Q: What does B3LYP-D4/C-PCM give for the third transition state in the aqueous cleavage of the Ge-Ge bond of Ge(OH)2F-GeH3 (a cluster model of germanium) by water (3 further explicit waters, in pure water, associative path; at this point: H transfer)?
A: The Ge-Ge bond distance (bond to the leaving group) is 4.367 Å and the imaginary-mode frequency ν_i (magnitude) is 440 cm-1.

Task: estimate the RPBE//r²SCAN+rVV10 result for the etch reaction LaCl3(s) + 2 HBr(g) → LaClBr2(g) + 2 HCl(g) of crystalline LaCl3 [P63/m] (remark: only r2SCAN+rVV10 has a lab check's verdict).
Answer: overall reaction energy per atom removed 1.41 eV

Q: What does r²SCAN+rVV10 give for the band of the bend of CH bonded to two C and Ru (the 5th highest in wavenumber of 5 such; 3 modes per cell) at the reacting site after the step Ru(EtCp)2 → C14H17Ru* + H* (Ru(EtCp)2 dissociates at a C-H bond of an ethyl's CH3) on bare Ir(111) (1.0 nm² cell) (remark: such values missed their lab check in r2SCAN+rVV10; the product may have lower forms)?
A: The ν̃_harm of the band's lowest-wavenumber component is 805 cm-1 and the harmonic frequency ω of the band's highest-frequency mode is 824 cm-1.

Task: estimate the r²SCAN+rVV10 on rescaled rev-vdW-DF2 geometries result for atomic N on the Al-terminated Al3Ti(110) surface (1.4 N atoms/nm², most stable site) (remark: the same calculation in rev-vdW-DF2 missed its lab check on pure metals).
Answer: energy change on dissociating gaseous NH3 into one N adatom and 3/2 H2(g) (negative if energy is released) -0.43 eV

Task: estimate the HSE06 result for an O vacancy near the interface of amorphous ZrO2 on amorphous Al2O3 (5.2 Å into the amorphous Al2O3 from interface 1) (remark: one site in one model; shallow levels aren't counted; a nearby site is lower; a lower state of another sort isn't counted; a lower structure may be missing).
Answer: stable defect charge at E_F − E_V = 0, with E_V that of a-ZrO2 2 e and stable charge q with the Fermi energy at the amorphous ZrO2 conduction-band edge 0.00 e

Q: What does rev-vdW-DF2 give for the decomposition of surface-bound HCOOH to surface-bound COOH and H on Ru(10-15) with 8.9 coadsorbed CO per nm² (slab cell with a surface area of 1.35 nm²) (remark: the barrier may be too high, as the path starts above the reactants' lowest state; the layer rearranges into a higher form than its reference, and a lower one may exist; the search may have missed a lower arrangement of the layer)?
A: The stretched C-H bond length in the TS geometry (bond breaking) is 1.43 Å, the ν_imag of the transition state (magnitude, slab frozen) is 356 cm-1, the transition-state net Bader charge of the adsorbate is -0.31 e and the ZPVE correction to the forward barrier height is -0.15 eV.

Q: What does LAK on r²SCAN geometries give for an In atom (bonded to 5 O; 2.88 Å from the defect) at interstitial H (charge +1; as a hydroxyl; nearest metals In at 2.5 Å, In at 2.7 Å, In at 2.7 Å, In at 2.8 Å and In at 2.9 Å) in indium gallium oxide (amorphous, 2 In per 1 Ga) (remark: such values missed their lab check, which had only other elements; a learned potential made the glass)?
A: The C_Q (e²qQ/h) of ¹¹⁵In is 203 MHz.

Task: estimate the HSE06 + one-dimensional multiphonon theory result for substitutional Cu on the Zr site in monoclinic ZrO2 (M_tot = 2 μ_B at q = +1, M_tot = 1 μ_B at q = 0) (remark: the same atoms are lower as another defect; the host also self-traps holes; from an extrapolated curve; near or past the s-wave limit, so it only shows fast capture; such values missed their lab check badly, and real capture can be far faster).
Answer: hole capture cross-section σ_p at room temperature via direct multiphonon emission, defect charge q = 0 before capture 4.7e-15 cm², hole capture cross-section σ_p at 450 K via direct multiphonon emission, defect charge q = 0 before capture 5.3e-15 cm², C_p (300 K, direct multiphonon capture, defect charge q = 0 before capture) 3e-08 cm³/s and local Arrhenius activation energy of the cross-section for capturing a hole at charge 0, near 300 K 0.01 eV

Q: What does PBE0-D3(BJ) on r²SCAN+rVV10 geometries give for the reaction C=C + HBr → C(Br)-CH of one molecule with one C=C bond in a-C:H network whose H atomic fraction is 36% (represented by C96H54) (at one 1.35 Å bond picked for a low transition state, with the attacked C bonded to 1 H and 2 C, and the double bond's other C to 1 H and 2 C at angles of 118° and 125° to the bond) (remark: the glass is a bond-switching model)?
A: The calculated HOMO–LUMO gap at Γ of the initial molecule-free cell is 3.67 eV and the calculated Γ-point electronic gap of the cell in the reaction's final state is 3.84 eV.

Q: What does DD-PBE0 on HSE06 geometries give for a pair made of substitutional N on the O site and substitutional N on the O site in tetragonal rutile SnO2 (charge 0, spin 1, about C2h symmetry, nucleus: Sn with 6 O at 2.06 to 2.07 Å, 3.79 Å from the atom with the most spin, mean of 4 alike)?
A: The Voronoi spin population of the atom is 0.000 electrons.

Q: What does HSE06 on r²SCAN geometries give for Ge (Fd-3m) with Zn on 3.12% of the Ge sites (1.4×10²¹ cm⁻³) (periodic array of neutral dopants, at the undoped r2SCAN lattice, no spin-orbit coupling, conduction band edge taken at L) (remark: this method missed its lab check; the Fermi level is uncertain)?
A: The doping-induced increase in optical bandgap is 1.202 eV.

Q: What does CCSD(T)//ωB97X-D3(BJ) give for the gas-phase dissociative ionization e⁻ + Si(NMe2)(OEt) → Si(OEt) + NMe2⁺ (rearranged) + 2 e⁻ (remark: not checked against measurements)?
A: The thermochemical threshold E_th(0 K) is 9.75 eV.

Q: What does HSE06 give for a regular As–As bond carrying 2 additional F atoms, near the Al2O3/As-terminated GaAs(001) interface (1.0 Å deep in GaAs, interface 1, top As-terminated GaAs(001)/Al2O3 interface) (remark: one site in one model; one charge is only metastable; the passivant doesn't stay bonded at the defect; the defect moves or rebonds away from this site; this method missed its lab check)?
A: The thermodynamic charge transition level ε(0/-2) referenced to the GaAs valence band maximum is -0.62 eV and the thermodynamic charge transition level ε(-1/-2) referenced to the GaAs valence band maximum is -1.75 eV.

Task: estimate the PBEsol ΔSCF on r²SCAN+rVV10 geometries result for an N atom (in C8H24N4Ta; bonded to 2 C and Ta; one of 4 alike) of the adsorbed product of the step O-H* + Ta(NMe2)5 → O-Ta(NMe2)4* + HNMe2 on hydroxylated anatase TiO2(001), with 4.7 terminal OH per nm² (coverage 0.78 per nm²) (remark: not checked against measurements; the real surface's full reconstruction is left out; the product may have lower forms).
Answer: N 1s BE shift, ref. N bonded to 2 C and Ta in gaseous Ta(NMe2)5, averaged over 5 such atoms 0.77 eV

Q: What does ωB97M-V/SMD//B3LYP-D4 with 12 explicit outer waters give for aqueous [Ag(C2H2N3)2]⁻ (linear, singlet, ligand bound by 2 ring N; ligand, in any protonation state: 1,2,4-triazole)?
A: The net IAO charge on the outer-sphere waters is -0.46 e.

Q: What does HSE06 on r²SCAN geometries give for an O atom (bonded to 3 In and 1 Zn; 3.11 Å from the defect) at an O vacancy (charge +2; the missing O was bonded to 2 In and 1 Zn; nearest metals Zn at 2.1 Å, In at 2.4 Å, In at 2.8 Å, Zn at 3.1 Å and Zn at 3.1 Å) in In-Ga-Zn oxide (amorphous, 2:1:3 metal atomic ratio) (remark: such values missed their lab check; a learned potential made the glass; includes a lasting rearrangement of the glass)?
A: The oxygen-17 quadrupolar coupling C_Q is 2.15 MHz.

Q: What does LAK on r²SCAN geometries give for an O atom (bonded to 3 Ga; 3.70 Å from the defect) at interstitial H (charge +1; as a hydroxyl; nearest metals Ga at 2.4 Å, Zn at 2.5 Å, Ga at 3.0 Å, Ga at 3.1 Å and Ga at 3.2 Å) in gallium zinc oxide (amorphous, 5 Ga per 1 Zn) (remark: such values missed their lab check; a learned potential made the glass)?
A: The oxygen-17 quadrupolar coupling C_Q is 5.92 MHz.

Task: estimate the G0W0@ωB97X-D3(BJ)//ωB97X-D3(BJ) result for gaseous AlPhCl2 (name: dichloro(phenyl)aluminium) (remark: not checked against measurements).
Answer: binding energy of the occupied level numbered 2 from the HOMO, degenerate sets counted once 10.9 eV, binding energy of the occupied level numbered 3 from the HOMO, degenerate sets counted once 11.9 eV, binding energy of the occupied level numbered 4 from the HOMO, degenerate sets counted once 12.1 eV, binding energy of the occupied level numbered 5 from the HOMO, degenerate sets counted once 12.5 eV, binding energy of the occupied level numbered 6 from the HOMO, degenerate sets counted once 12.5 eV and binding energy of the occupied level numbered 7 from the HOMO, degenerate sets counted once 12.6 eV

Task: estimate the PBEsol result for the band of the antisymmetric Hf-O stretch of O bonded to three Hf (mixed with the Hf-F stretch of F bonded to Hf; one mode per cell) on HfO2 (amorphous, F coverage 6.7 nm⁻²) (1.2 nm² per periodic cell) (remark: such values missed their lab check in r2SCAN+rVV10; one small patch, and a learned potential made the glass).
Answer: harmonic vibrational wavenumber ν̃ 680 cm-1

Q: What does r²SCAN on PBEsol geometries give for randomly distributed Ta_Mo substitutional defects in Mo [Im-3m] (6.0 defects per 100 lattice sites)?
A: The approximate relative contribution of molybdenum to the PDOS at E_F is 95 % and the approximate relative contribution of tantalum to the PDOS at E_F is 5 %.

Q: What does LAK on r²SCAN geometries give for a Zn atom (bonded to 4 O; 3.83 Å from the defect) at an O vacancy holding two H (charge 0; as two H on metals; the missing O was bonded to 1 Ga and 3 Zn; nearest metals Zn at 1.7 Å, Zn at 2.0 Å, Ga at 2.3 Å, Zn at 2.9 Å and Ga at 3.2 Å) in amorphous In-Ga-Zn oxide (In:Ga:Zn = 1:3:2) (remark: such values missed their lab check; a learned potential made the glass)?
A: The ⁶⁷Zn quadrupolar coupling constant C_Q is -15.5 MHz.

Task: estimate the ωB97M-V/SMD//B3LYP-D4 result for the aqueous cleavage of the Ge-O bond of GeF3-OSiH3 (a cluster model of SiGe's oxide) by H3PO4 (3 further explicit waters, etchant at 1 mol/L, an alternative to the lowest path found, associative path) (remark: this method missed its lab check; rough, as a constrained structure stands in for a saddle).
Answer: activation free energy at 25 °C (largest rise from the reactants or any earlier minimum) 53.6 kJ mol⁻¹

Q: What does transition-state theory on r²SCAN+rVV10 give for one Si atom on free-standing monolayer h-BN with a single B vacancy (remark: not checked against measurements; only between two bound sites, not for getting free; leaving the opening costs more; rough, by a factor of ten or more; no tunnelling)?
A: The log10 of the hopping rate in 1/s over the barrier through the sheet, from the landing position at 25 °C is -25.3, the log10 of the prefactor for crossing the barrier through the sheet in s⁻¹, from where it lands, 25 °C is 12.9, the log10 of the hopping rate in 1/s over the barrier through the sheet, from the landing position at 400 °C is -4.0 and the log10 of the prefactor for crossing the barrier through the sheet in s⁻¹, from where it lands, 400 °C is 12.9.

Q: What does RPBE on r²SCAN geometries give for W diffusion via vacancies in TaN [P-62m] (substitutional on the Ta site, paired with V_Ta) (remark: not checked against measurements; a lower path may be missing; activation energies built on it missed their lab check)?
A: The in-plane migration barrier, (001) plane is 4.21 eV, the E_m (3D), upper bound is 5.41 eV and the maximum saddle-point energy of the dopant-moving jumps, with the lowest dopant–vacancy pair as zero is 4.16 eV.

Task: estimate the PBEsol on HSE06 geometries result for a pair made of substitutional F on the O site and substitutional Zr on the La site in hexagonal La2O3 [P-3m1] (charge -1, spin 1/2, on the O site with 6 La at a mean 2.73 Å, about C1 symmetry, nucleus: F with 5 La at 2.61 to 2.93 Å and 2 O at 2.94 to 2.98 Å, part of the defect, 2.77 Å from the atom with the most spin) (remark: the cell is far too small for this state).
Answer: Voronoi spin population of the atom 0.002 electrons

Task: estimate the PBEsol (partly with r²SCAN force constants) + T-matrix and Boltzmann transport result for substitutional Pb on the Mg site in periclase (MgO) (1E20 defects/cc, defect charge +2, free-carrier scattering off) (remark: the same calculation in r2SCAN missed its lab check on dopants that give free carriers; the defect's scattering is probably a little low).
Answer: LTC at room temperature with the defect modelled solely by changes in interatomic force constants 45.5 W/m·K

Q: What does r²SCAN+rVV10//rev-vdW-DF2 give for the reaction SiF* + H* → HF* + Si* on Rh(100) (remark: the same calculation in rev-vdW-DF2 missed its lab check)?
A: The barrier height from the separately adsorbed reactants is 2.36 eV.

Task: estimate the RPBE on r²SCAN geometries result for an extra Al atom in amorphous NbN (relaxed from the largest voids, mean over sites) (remark: the same calculation in r2SCAN missed its lab check; a learned potential made the glass; an estimate, as the glass settled further at some sites; the glass settled further at some sites; single hops understate the barrier to diffusion).
Answer: solution energy at the saddle point of the lowest-barrier hop, relative to bulk Al 1.62 eV

Q: What does r²SCAN+rVV10 give for TiO2:In,H (rutile, 1 In_Ti + 1 H_i in 16 f.u.) (space group P1, lowest-energy configuration sampled, fully relaxed at zero pressure, a ≤ b in the parent rutile frame) (remark: not checked against measurements; the rutile cell can't hold a distortion that may lower it)?
A: The unit-cell edge length a is 4.578 Å, the b-axis lattice constant is 4.653 Å, the lattice parameter c is 2.975 Å, the V/Z is 31.68 Å3 and the maximum lattice angle deviation from 90° is 0.5 deg.

Task: estimate the HSE06 on r²SCAN geometries result for a Ga atom (bonded to 4 O; 3.52 Å from the defect) at an O vacancy holding one H (charge -1; as H on metal; the missing O was bonded to 3 Ga; nearest metals Ga at 1.8 Å, Ga at 1.8 Å, Ga at 2.0 Å, Ga at 3.3 Å and Ga at 3.6 Å) in indium gallium oxide (amorphous, 1 In per 5 Ga) (remark: such values missed their lab check; a learned potential made the glass; metals trap two of the electrons, and in HSE06 such forms are almost never as stable as charge +1).
Answer: C_Q (e²qQ/h) of ⁷¹Ga -15.2 MHz

Task: estimate the HSE06 on r²SCAN geometries result for an O atom (bonded to 2 In and 1 Zn at 1.88 to 2.16 Å) in amorphous In-Ga-Zn oxide (In:Ga:Zn = 2:3:1) (defect-free, quenched sample 5) (remark: such values missed their lab check; a learned potential made the glass).
Answer: oxygen-17 quadrupolar coupling C_Q 2.71 MHz

Q: What does PBEsol on HSE06 geometries give for a pair made of substitutional Li on the Ga site and substitutional Ti on the Ga site in monoclinic Ga2O3 (charge 0, spin 1/2, on the Ga site with 4 O at a mean 1.84 Å and the Ga site with 6 O at a mean 2.00 Å, about C1 symmetry, nucleus: O with 3 Ga at 1.85 to 2.00 Å, 2.51 Å from the atom with the most spin)?
A: The isotropic ¹⁷O hyperfine constant A_iso is -23.2 MHz, the ¹⁷O anisotropic HFCC A_aniso (A∥ = A_iso + 2A_aniso) is -29.9 MHz, the oxygen-17 quadrupole coupling constant (QCC) is 2.48 MHz and the Voronoi spin population of the atom is 0.185 electrons.